DFT results

Crystal & Space group & Case & Method & Result \\
\hline
V4Cr3Ir & P4/mmm & Zr substituting for V, 1 in 16 & HSE06 hybrid DFT & electronic density of states near the Fermi level (within about 0.4 eV) 0.467 states/eV per atom \\
ordered BaIn0.5Ga3.5 & P-4m2, #115 & - & HSE06 hybrid DFT & electronic density of states near the Fermi level (within about 0.4 eV) 0.238 states/eV per atom \\
Pd3NiSi4 & Pm & neutral Pd vacancy (site 3 of 3), 32-atom cell & MGGAC & electronic density of states near the Fermi level (within about 0.4 eV) 0.271 states/eV per atom \\
C15 ScNi2 & - & Mg replacing Sc (MgSc), 1 of 8 replaced & r2SCAN meta-GGA & length of lattice vector a 6.841 Å; average distance from the impurity site to the 16 nearest atoms 2.858 Å; relative change in mean atomic volume -0.596 % \\
Sc2Si3(100) surface & Fdd2, #43 & slab thickness = 4.5 Å & r2SCAN meta-GGA & average nearest-neighbor distance 2.530 Å; slab thickness d between the centres of the outermost atoms 3.471 Å; minimum atomic pair distance r_min 2.420 Å \\
LiCN & Pnma & (010) surface, 9.1 Å film & HSE06 hybrid DFT & valence band maximum below the vacuum level 8.8 eV \\
AgBSe2 & P-1, #2 & - & PET-MAD-S 1.6+D3(BJ) (machine-learned potential) & mean atomic volume 24 Å^3/atom \\
RbCrC2O6 & R-3, #148 & Ge replacing C (GeC), 1 of 8 replaced & GW (G0W0@HSE06) & theoretical largest gap near E_F 5.858 eV; theoretical energy separation between the highest filled and lowest empty states 5.858 eV \\